Computed values

| Crystal | Space group | System | Theory | Remark | Relaxed ΔW_sep per N atom (bulk-to-surface E_seg, negative if embrittling) [eV] | Relative change in relaxed work of separation with respect to the pure crystal [%] | Relaxed cleavage energy (sum over both faces) [J/m²] |
|---|---|---|---|---|---|---|---|
| AlN | P63mc, #186 | cleavage along a (10-10) plane decorated with N interstitials, wurtzite structure, 1.62 N per nm² or 1 per 4 primitive cells of the plane, neutral cell, cut between atomic planes 1.79 Å apart, with Al and N outermost on both sides | r²SCAN | not checked against measurements; may depend on the slab's thickness | -2.33 | -12.5 | 4.24 |